Simulation summary

crystal	space group	method	result
LaTi2Ir2	I4/mmm	HSE06	density of states N(E) averaged over approximately E_F ± 0.2 eV 0.831 states/eV per atom
ScAl2N3	I-4m2	PET-OMat-S (machine-learned potential)	bulk elastic modulus 168 GPa